amorphous InGaZnO_x (In/Ga/Zn molar ratio 1/1/4), Zn atom (bonded to 4 O; 2.20 Å from the defect) at interstitial H (charge -1; as a hydroxyl; nearest metals Zn at 2.2 Å, Zn at 2.3 Å, In at 2.5 Å, Zn at 2.7 Å and Zn at 2.9 Å) / r²SCAN (remark: not checked against measurements; a learned potential made the glass; metals trap two of the electrons, and in HSE06 such forms are almost never as stable as charge +1; includes a lasting rearrangement of the glass; without the cell's charged background, about 0.2 eV higher per unit of positive charge; with the core hole its sign may differ) / initial-state ΔBE(Zn 1s) vs. the Zn mean in the defect-free film: 0.39 eV / initial-state ΔBE(Zn 1s) vs. the same atom without the defect: 0.29 eV
amorphous InGaZnO4, Zn atom (bonded to 4 O; 3.78 Å from the defect) at an O vacancy (charge 0; the missing O was bonded to 1 Ga and 3 Zn; nearest metals Zn at 1.7 Å, Zn at 1.8 Å, Ga at 1.8 Å, Zn at 2.6 Å and In at 3.4 Å) / r²SCAN (remark: not checked against measurements; a learned potential made the glass; with the core hole its sign may differ) / initial-state ΔBE(Zn 1s) vs. the Zn mean in the defect-free film: 0.35 eV / initial-state ΔBE(Zn 1s) vs. the same atom without the defect: -0.09 eV
amorphous In-Ga-Zn oxide (In:Ga:Zn = 4:2:3), Zn atom (bonded to 4 O; 3.22 Å from the defect) at interstitial H (charge -1; as H on metal; nearest metals Ga at 1.8 Å, In at 1.8 Å, Zn at 2.5 Å, In at 2.8 Å and Ga at 2.8 Å) / r²SCAN (remark: not checked against measurements; a learned potential made the glass; usually not the lowest form at this charge; without the cell's charged background, about 0.2 eV higher per unit of positive charge; with the core hole its sign may differ) / initial-state ΔBE(Zn 1s) vs. the Zn mean in the defect-free film: 0.06 eV / initial-state ΔBE(Zn 1s) vs. the same atom without the defect: -0.03 eV
amorphous Ga-Zn oxide (Ga:Zn = 1:1), Zn atom (bonded to 4 O; 3.60 Å from the defect) at an O vacancy holding one H (charge -1; as H on metal; the missing O was bonded to 2 Ga and 2 Zn; nearest metals Ga at 1.5 Å, Ga at 1.6 Å, Zn at 1.9 Å, Zn at 2.4 Å and Zn at 2.9 Å) / r²SCAN (remark: not checked against measurements; a learned potential made the glass; metals trap two of the electrons, and in HSE06 such forms are almost never as stable as charge +1; without the cell's charged background, about 0.2 eV higher per unit of positive charge; with the core hole its sign may differ) / initial-state ΔBE(Zn 1s) vs. the Zn mean in the defect-free film: 0.00 eV / initial-state ΔBE(Zn 1s) vs. the same atom without the defect: 0.01 eV
amorphous InGaZnO_x (In/Ga/Zn molar ratio 1/3/6), Zn atom (bonded to 3 O; to 4 O without the defect; 2.37 Å from the defect) at an O vacancy holding one H (charge +1; as H on metal; the missing O was bonded to 1 In, 1 Ga and 2 Zn; nearest metals Ga at 1.9 Å, Zn at 2.0 Å, Zn at 2.4 Å, In at 2.8 Å and Zn at 3.6 Å) / r²SCAN (remark: not checked against measurements; a learned potential made the glass; without the cell's charged background, about 0.2 eV higher per unit of positive charge; with the core hole its sign may differ) / initial-state ΔBE(Zn 1s) vs. the Zn mean in the defect-free film: 0.53 eV / initial-state ΔBE(Zn 1s) vs. the same atom without the defect: 0.90 eV
amorphous InGaZnO_x (In/Ga/Zn molar ratio 5/1/6), Zn atom (bonded to 5 O; 3.95 Å from the defect) at an O vacancy holding one H (charge +1; as H on metal; the missing O was bonded to 2 In and 2 Zn; nearest metals Zn at 2.0 Å, In at 2.2 Å, Zn at 2.2 Å, In at 2.3 Å and Ga at 3.7 Å) / r²SCAN (remark: not checked against measurements; a learned potential made the glass; without the cell's charged background, about 0.2 eV higher per unit of positive charge; with the core hole its sign may differ) / initial-state ΔBE(Zn 1s) vs. the Zn mean in the defect-free film: 0.00 eV / initial-state ΔBE(Zn 1s) vs. the same atom without the defect: 0.01 eV
amorphous GaZnO_x (Ga/Zn = 1/2), Zn atom (bonded to 4 O; 2.53 Å from the defect) at an O vacancy holding two H (charge +2; as one H on metal and a hydroxyl; the missing O was bonded to 2 Ga and 1 Zn; nearest metals Ga at 1.8 Å, Ga at 1.9 Å, Zn at 2.3 Å, Zn at 2.7 Å and Zn at 3.6 Å) / r²SCAN (remark: not checked against measurements; a learned potential made the glass; without the cell's charged background, about 0.2 eV higher per unit of positive charge; with the core hole its sign may differ) / initial-state ΔBE(Zn 1s) vs. the Zn mean in the defect-free film: 0.10 eV / initial-state ΔBE(Zn 1s) vs. the same atom without the defect: 0.29 eV
amorphous In-Zn oxide (In:Zn = 1:3), Zn atom (bonded to 4 O; 2.14 Å from the defect) at interstitial H (charge +1; as a hydroxyl; nearest metals Zn at 2.1 Å, Zn at 2.4 Å, In at 2.6 Å, In at 2.7 Å and Zn at 2.7 Å) / r²SCAN (remark: not checked against measurements; a learned potential made the glass; includes a lasting rearrangement of the glass; without the cell's charged background, about 0.2 eV higher per unit of positive charge; with the core hole its sign may differ) / initial-state ΔBE(Zn 1s) vs. the Zn mean in the defect-free film: 0.42 eV / initial-state ΔBE(Zn 1s) vs. the same atom without the defect: 0.63 eV